Computed values

Task: estimate the r²SCAN+D3(BJ) result for ZrSe5 (Cmcm) (-1.6% uniaxial strain along [001]) (remark: without LO-TO splitting).
Answer: highest Γ-point phonon frequency 308 cm^-1

Task: estimate the DFT-PBEsol result for ordered Mg<sub>0.5</sub>Hg<sub>0.5</sub>S (Pmc2<sub>1</sub>) (remark: without LO-TO splitting).
Answer: highest Γ-point phonon frequency 348 cm^-1